Simulation summary

compound & symmetry & system & method & remark & result \\
\hline
GdPdSb$_2$ & P4/nmm & (101)-oriented surface, 8.0 Å slab & hybrid DFT (HSE06) & - & magnetic moment 1.84 μB per atom \\
Co$_2$Pd$_3$Si$_{10}$ & Immm & - & WC & - & density of states within about 0.4 eV of the Fermi level 0.218 states/eV per atom \\
PtTe & R-3m & - & mBEEF & - & density of states within about 0.4 eV of the Fermi level 0.435 states/eV per atom \\
CdAt$_2$ & R$\bar{3}$m & - & rVV10 & - & formation energy -0.60 eV per atom \\
La$_3$Ir$_2$ & R$\bar{3}$ & - & vdW-DF2 & - & density of states within about 0.4 eV of the Fermi level 0.820 states/eV per atom \\
CsVCl$_6$ & F$\bar{4}$3m & (110)-oriented surface, 10.6 Å slab & DFT-PBEsol & - & calculated band gap 0.86 eV \\
Zr2Pd2Ag2InAl & P-4m2 & neutral In vacancy, 32-atom cell, from the pure elements & WC & doubtful: it includes the strain energy of another functional's geometry & formation energy 3.03 eV \\
Sr$_2$YCu$_3$O$_6$ & P4/mmm & (101)-oriented surface, 3.6 Å slab & r2SCAN+D3(BJ)-ATM & doubtful: it includes the strain energy of another functional's geometry & surface energy 1.12 J/m² \\
Ag$_2$La$_4$HgSn & Pmmm & Pb incorporated on the Sn sublattice (PbSn), site fraction 1/4 & DFT (r2SCAN) & - & substitution energy 0.24 eV \\
CuPt$_7$Au & Imm2 & - & PET-OMAD-S (machine-learned potential) & - & transverse speed of sound in a polycrystal 1.665 km/s; elastic Debye temperature 228.1 K \\
silicon disulfide & Pna2$_1$ & (010)-oriented surface, 11.6 Å slab & hybrid DFT (HSE06) & - & mean distance to the nearest neighbour 2.080 Å; distance between the film's outermost nuclei 11.38 Å; shortest distance between two atoms 1.934 Å \\
AuTlSb & Pna2$_1$ & Pb incorporated on the Tl sublattice (PbTl) (site 2 of 2), site fraction 1/8 & DFT (r2SCAN) & - & lattice constant a 6.641 Å; lattice constant b 14.57 Å; lattice constant c 6.638 Å; mean distance from the doped site to its 4 nearest neighbours 3.006 Å; change in volume per atom -0.167 % \\
MgAg$_2$Cu & - & slab cut parallel to the (110) plane, about 11 Å thick, with gold in place of the outermost silver & hybrid DFT (HSE06) & - & work function 4.24 eV \\
Ag2In2GaSn3 & C222 & - & AM05 & - & calculated band gap 0.00 eV \\
Ti3CrPt12 & P4/mmm & Hf substituting for Ti (site 2 of 2), 1 in 6 & DFT-PBEsol & - & density of states within about 0.4 eV of the Fermi level 0.619 states/eV per atom; spin polarisation near the Fermi level 37.79 %; net spin moment of the cell 6.549 μB; largest spin moment on one atom 3.129 μB \\
L12 TaRh$_3$ & - & Sn incorporated on the Rh sublattice (SnRh), site fraction 1/24 & DFT (r2SCAN) & - & density of states within about 0.4 eV of the Fermi level 0.526 states/eV per atom \\
Ag8In3 & C2/m & (100) surface, 9.0 Å film & OFR2 & - & work function 4.07 eV \\
In$_3$Al$_2$Sb$_5$ & I$\bar{4}$m2 & (100)-oriented surface, 9.0 Å slab & DFT-PBEsol & - & electron affinity 3.99 eV \\
RbNa$_5$As$_2$ & Immm & neutral As vacancy (VAs), supercell size: 32 atoms & DFT-PBEsol & doubtful: the moment doesn't fit the electron count, so bands are partly filled on this k-mesh & net spin moment of the cell 0.586 μB; largest spin moment on one atom 0.014 μB \\
TiPdNi$_4$ & F$\bar{4}$3m & neutral Ti-on-Pd antisite defect (TiPd), 24 atoms per supercell, pure elements as reference & DFT-PBEsol & - & formation energy -0.92 eV \\
CoNiCu$_2$ & R3m & - & PET-OMat-S (machine-learned potential) & - & elastic constant C44 55.92 GPa; Poisson's ratio (Hill average) 0.321; longitudinal speed of sound in a polycrystal 5.361 km/s; transverse speed of sound in a polycrystal 2.752 km/s; elastic Debye temperature 409.2 K \\
Li$_3$NdBi$_2$ & P$\bar{3}$m1 & (10$\bar{1}$0)-oriented surface, 4.0 Å slab & DFT-PBEsol & - & density of states within about 0.2 eV of the Fermi level 1.113 states/eV per atom; largest spin moment on one atom 3.409 μB \\
Pb4Sn2S3Se3 & Cm & Tl substituting for Pb (site 1 of 4), 12.5% Tl & DFT (r2SCAN) & - & lattice constant a 22.20 Å; lattice constant b 4.261 Å; lattice constant c 7.448 Å; mean distance from the doped site to its 6 nearest neighbours 3.171 Å; change in volume per atom -0.497 % \\
cadmium selenide & R3m & neutral Se vacancy (VSe) (site 1 of 3), 24-atom cell, Se-rich growth conditions & r2SCAN-L & doubtful: it includes the strain energy of another functional's geometry & formation energy 2.74 eV \\